Calculated properties

rev-vdW-DF2 run on solid Zr(C6H10NO)2(NEt2)2 (C6H10NO has SMILES CN=C(C)C=C(C)[O-]), molecular crystal in the C2/c structure, primitive cell of 2 formula units (remark: this method missed its lab check on differences between like compounds; this functional's sublimation energies depend on the pseudopotentials) finished: sublimation energy at 0 K without ZPE = 134.1 kJ/mol, ΔH_subl at 298 K (est., static energy less 2RT) = 129.2 kJ/mol, intermolecular cohesive energy (molecules fixed in their crystal conformation) = 139.8 kJ/mol, ΔE_intra (crystal conformation → relaxed gas-phase conformation) = -5.7 kJ/mol
PBE0-D4//rev-vdW-DF2 run on solid Ga(C4H11N)(Me)Cl2 (C4H11N has SMILES CC(C)(C)N), molecular crystal, space group P212121, 4 formula units per primitive cell, hypothetical packing copied from the Al analogue (remark: the same calculation in rev-vdW-DF2 missed its lab check on differences between like compounds) finished: sublimation energy at 0 K without ZPE = 114.4 kJ/mol, ΔH_sub(298 K) = 109.0 kJ/mol, DFT-D4 dispersion term in the electronic sublimation energy = 82.5 kJ/mol
PBE0-D4//rev-vdW-DF2 run on sublimation 1/2 Al2(NHtBu)2(NMe2)4(s) → AlC8H22N3(g), molecular crystal in the P21/c structure, primitive cell of 2 formula units (remark: the same calculation in rev-vdW-DF2 missed its lab check on differences between like compounds) finished: sublimation energy at 0 K without ZPE = 181.0 kJ/mol, ΔH_subl at 298 K (est., static energy less 2RT) = 176.1 kJ/mol
r²SCAN+rVV10//rev-vdW-DF2 run on sublimation 1/2 Ga2(C8H18As)2(Et)4(s) → GaAsC12H28(g) (C8H18As has SMILES CC(C)(C)[As-]C(C)(C)C), hypothetical molecular crystal built by substitution into the In analogue's structure, P2/c, 2 f.u. per primitive cell (remark: the same calculation in rev-vdW-DF2 missed its lab check on differences between like compounds) finished: sublimation energy at 0 K without ZPE = 169.3 kJ/mol, ΔH_sub(298 K) = 162.3 kJ/mol
rev-vdW-DF2 run on solid Hf(C5Me5)(BH4)3, hypothetical molecular crystal built by substitution into the Zr analogue's structure, P-1, 2 f.u. per primitive cell (remark: this method missed its lab check on differences between like compounds; this functional's sublimation energies depend on the pseudopotentials) finished: sublimation energy at 0 K without ZPE = 109.1 kJ/mol, ΔH_subl at 298 K (est., static energy less 2RT) = 104.1 kJ/mol, intermolecular cohesive energy (molecules fixed in their crystal conformation) = 110.9 kJ/mol, ΔE_intra (crystal conformation → relaxed gas-phase conformation) = -1.8 kJ/mol
r²SCAN+rVV10//rev-vdW-DF2 run on solid Ir(C6H8)(C5H4Me) (C6H8 has SMILES C1=CCCC=C1), molecular crystal, space group P21/c, 4 formula units per primitive cell (remark: the same calculation in rev-vdW-DF2 missed its lab check on differences between like compounds) finished: sublimation energy at 0 K without ZPE = 108.3 kJ/mol, ΔH_sub(298 K) = 102.6 kJ/mol
r²SCAN-D4//rev-vdW-DF2 run on solid Ga(C14H28NSi3)(Et)2 (C14H28NSi3 has SMILES C[Si](C)(C)[C-]([Si](C)(C)C)[Si](C)(C)c1ccccn1), molecular crystal, space group P-1, 2 formula units per primitive cell, hypothetical packing copied from the Al analogue (remark: the same calculation in rev-vdW-DF2 missed its lab check on differences between like compounds) finished: sublimation energy at 0 K without ZPE = 122.8 kJ/mol, ΔH_subl at 298 K (est., static energy less 2RT) = 117.8 kJ/mol, DFT-D4 dispersion term in the electronic sublimation energy = 84.8 kJ/mol
rev-vdW-DF2 run on solid Cu4(hmds)2(C7H16N3)2 (C7H16N3 has SMILES CCN(CC)C(=[N-])N(C)C), molecular crystal, space group Pc, 2 formula units per primitive cell (remark: this method missed its lab check on differences between like compounds; this functional's sublimation energies depend on the pseudopotentials) finished: sublimation energy at 0 K without ZPE = 191.0 kJ/mol, ΔH_subl at 298 K (est., static energy less 2RT) = 186.1 kJ/mol, intermolecular cohesive energy (molecules fixed in their crystal conformation) = 208.7 kJ/mol, ΔE_intra (crystal conformation → relaxed gas-phase conformation) = -17.7 kJ/mol
r²SCAN-D4//rev-vdW-DF2 run on bulk solid Si2I6, 1 formula unit per primitive cell of the R-3 molecular crystal (remark: the same calculation in rev-vdW-DF2 missed its lab check on differences between like compounds) finished: sublimation energy at 0 K without ZPE = 89.3 kJ/mol, ΔH_sub(298 K) = 84.4 kJ/mol, DFT-D4 dispersion term in the electronic sublimation energy = 61.0 kJ/mol
r²SCAN+rVV10//rev-vdW-DF2 run on sublimation 1/2 Al2(tBu)2(NEtMe)2Cl2(s) → AlC7ClH17N(g), molecular crystal in the P-421c structure, primitive cell of 4 formula units (remark: the same calculation in rev-vdW-DF2 missed its lab check on differences between like compounds) finished: sublimation energy at 0 K without ZPE = 193.4 kJ/mol, ΔH_subl at 298 K (est., static energy less 2RT) = 188.4 kJ/mol
rev-vdW-DF2 run on sublimation 1/2 Y2(C4H14NSi2)6(s) → YC12H42N3Si6(g) (C4H14NSi2 has SMILES C[SiH](C)[N-][SiH](C)C), molecular crystal in the P-1 structure, primitive cell of 2 formula units (remark: this method missed its lab check on differences between like compounds; this functional's sublimation energies depend on the pseudopotentials) finished: sublimation energy at 0 K without ZPE = 170.6 kJ/mol, ΔH_sub(298 K) = 163.2 kJ/mol
r²SCAN+rVV10//rev-vdW-DF2 run on sublimation reaction 1/2 Ta2Cl10(s) = TaCl5(g), molecular crystal in the C2/m structure, primitive cell of 3 formula units (remark: the same calculation in rev-vdW-DF2 missed its lab check on differences between like compounds) finished: sublimation energy at 0 K without ZPE = 90.3 kJ/mol, ΔH_sub(298 K) = 85.4 kJ/mol